Calculated properties

crystal & symmetry & system & experimental value & theory & result \\
\hline
orthorhombic AsCoNi & Amm2 & - & - & r2SCAN & ρ$_{calc}$ 8.73 g/cc; decomposition energy (negative if stable) 112 meV/atom; E$_{coh}$ per atom 4.19 eV/atom; electronic density of states at the Fermi level N(E$_{F}$) 0.34 per eV per atom \\
triclinic selenium monoxide & P1 & - & - & r²SCAN+rVV10 & ρ$_{calc}$ 4.51 g/cc; decomposition energy (negative if stable) 25 meV/atom; E$_{coh}$ per atom 3.32 eV/atom; electronic density of states at the Fermi level N(E$_{F}$) 0.06 per eV per atom \\
orthorhombic Ba$_{5}$GeN$_{2}$ & Pnma & - & - & r2SCAN & ρ$_{calc}$ 5.30 g/cc; decomposition energy (negative if stable) 90 meV/atom; E$_{coh}$ per atom 3.51 eV/atom \\
triclinic Cu$_{2}$O$_{5}$Ti$_{2}$ & P$\bar{1}$ & - & - & r2SCAN & ρ$_{calc}$ 3.56 g/cc; decomposition energy (negative if stable) 98 meV/atom; E$_{coh}$ per atom 5.77 eV/atom \\
Sr3RuSb3 & P3m1 & - & - & r2SCAN & ρ$_{calc}$ 5.02 g/cc; decomposition energy (negative if stable) 87 meV/atom; E$_{coh}$ per atom 3.68 eV/atom; electronic density of states at the Fermi level N(E$_{F}$) 0.19 per eV per atom \\
MnRuO3(SO4) & P-1 & - & - & r²SCAN+U+rVV10 & ρ$_{calc}$ 4.37 g/cc; decomposition energy (negative if stable) 76 meV/atom; electronic density of states at the Fermi level N(E$_{F}$) 0.16 per eV per atom \\
tetragonal barium cyanamide & - & - & BaCN2 (orthorhombic, Pn21a or Pnma): density 3.11 g/cm³ (single crystal, X-ray density, X-ray diffraction) & r2SCAN & ρ$_{calc}$ 4.51 g/cc; decomposition energy (negative if stable) -430 meV/atom; E$_{coh}$ per atom 5.75 eV/atom \\
monoclinic BF$_{6}$Rh & P2$_{1}$/m & - & - & r2SCAN & ρ$_{calc}$ 3.44 g/cc; decomposition energy (negative if stable) 50 meV/atom; E$_{coh}$ per atom 4.47 eV/atom \\
Cu4ZrO4 & P-1 & - & - & r2SCAN & ρ$_{calc}$ 5.80 g/cc; decomposition energy (negative if stable) 59 meV/atom; E$_{coh}$ per atom 5.16 eV/atom \\
monoclinic CO$_{7}$Ta$_{2}$ & P2$_{1}$/c & - & - & r²SCAN+rVV10 & ρ$_{calc}$ 6.45 g/cc; decomposition energy (negative if stable) 39 meV/atom; E$_{coh}$ per atom 7.00 eV/atom \\
Bi2MgSnO8 & Imm2 & - & - & r²SCAN+rVV10 & ρ$_{calc}$ 7.62 g/cc; decomposition energy (negative if stable) 37 meV/atom; E$_{coh}$ per atom 4.32 eV/atom \\
monoclinic cobalt tetrafluoride & P2$_{1}$/c & - & - & r²SCAN+U & ρ$_{calc}$ 3.65 g/cc; decomposition energy (negative if stable) 15 meV/atom \\
rhombohedral InN$_{5}$Ti$_{4}$ & R$\bar{3}$m & - & - & r2SCAN & ρ$_{calc}$ 6.18 g/cc; decomposition energy (negative if stable) 151 meV/atom; E$_{coh}$ per atom 5.96 eV/atom; electronic density of states at the Fermi level N(E$_{F}$) 0.36 per eV per atom \\
monoclinic Cu$_{2}$O$_{5}$Sn & C2/c & - & - & r2SCAN & ρ$_{calc}$ 6.54 g/cc; decomposition energy (negative if stable) 101 meV/atom; E$_{coh}$ per atom 4.15 eV/atom \\
orthorhombic GePtY & Imm2 & - & - & r2SCAN & ρ$_{calc}$ 10.12 g/cc; decomposition energy (negative if stable) 25 meV/atom; E$_{coh}$ per atom 5.77 eV/atom; electronic density of states at the Fermi level N(E$_{F}$) 0.61 per eV per atom \\
Cu3PdO4 & Cmmm & - & - & r²SCAN+U+rVV10 & ρ$_{calc}$ 6.74 g/cc; decomposition energy (negative if stable) 13 meV/atom \\
tetragonal BeN$_{4}$Si$_{2}$Zn & I$\bar{4}$ & - & - & r2SCAN & ρ$_{calc}$ 4.18 g/cc; decomposition energy (negative if stable) 51 meV/atom; E$_{coh}$ per atom 5.35 eV/atom \\
HfZr2C & C2/m & no spin & - & r2SCAN & ρ$_{calc}$ 8.17 g/cc; E$_{coh}$ per atom 6.80 eV/atom; electronic density of states at the Fermi level N(E$_{F}$) 0.915 per eV per atom \\
hexagonal BIn$_{3}$Ir$_{3}$ & P$\bar{6}$2m & - & - & r²SCAN+rVV10 & ρ$_{calc}$ 13.31 g/cc; decomposition energy (negative if stable) -26 meV/atom; E$_{coh}$ per atom 5.58 eV/atom; electronic density of states at the Fermi level N(E$_{F}$) 0.26 per eV per atom \\
monoclinic Ba$_{3}$Bi$_{4}$PtSc & C2/m & spin polarization neglected & - & r2SCAN & ρ$_{calc}$ 7.36 g/cc; E$_{coh}$ per atom 3.70 eV/atom; electronic density of states at the Fermi level N(E$_{F}$) 0.118 per eV per atom \\
rhombohedral technetium sesquioxide & R$\bar{3}$c & spin polarization neglected & - & r2SCAN & ρ$_{calc}$ 7.93 g/cc; E$_{coh}$ per atom 5.54 eV/atom; electronic density of states at the Fermi level N(E$_{F}$) 0.71 per eV per atom \\
tetragonal potassium tetrafluoroargentate(III) & I4/mcm & - & density 3.81 g/cm³ (KBrF4 type, powder, X-ray density) & r2SCAN & ρ$_{calc}$ 3.76 g/cc; decomposition energy (negative if stable) -75 meV/atom; E$_{coh}$ per atom 3.12 eV/atom \\
monoclinic Ge$_{3}$In$_{5}$ & P2$_{1}$/m & - & - & r2SCAN & ρ$_{calc}$ 6.33 g/cc; E$_{coh}$ per atom 2.94 eV/atom; electronic density of states at the Fermi level N(E$_{F}$) 0.29 per eV per atom \\
CoTiW2S6 & P312 & - & - & r²SCAN+rVV10 & ρ$_{calc}$ 6.39 g/cc; decomposition energy (negative if stable) 74 meV/atom; E$_{coh}$ per atom 5.47 eV/atom; electronic density of states at the Fermi level N(E$_{F}$) 0.14 per eV per atom \\